Q: What does PBEsol give for InAl3AsSb3 (Amm2)?
A: The lowest optical phonon at the zone centre (negative if imaginary) is 41.45 cm⁻¹.

Q: What does HSE12 give for BaSrZn2Sn2 (P-3m1)?
A: The lowest optical phonon at the zone centre (negative if imaginary) is 60.51 cm⁻¹.